Computed values

AuAsSe (P2_1/m, no. 11), at 4.5 GPa / r²SCAN (remark: doubtful) / average DOS within approximately ±0.2 eV of the Fermi level 0.352 states/eV per atom
NbW2Re4 (I4mm, no. 107) / r²SCAN / average DOS within approximately ±0.2 eV of the Fermi level 0.764 states/eV per atom
Co2NiPt2 (R3m) / MN15-L / average DOS within approximately ±0.2 eV of the Fermi level 0.804 states/eV per atom / DOS spin polarization near EF -67.62 % / maximum local spin moment 2.427 μ_B
ordered Zr0.5Ti0.5SeTe (P3m1, no. 156), at 1.5 GPa / r2SCAN+rVV10 / average DOS within approximately ±0.2 eV of the Fermi level 0.282 states/eV per atom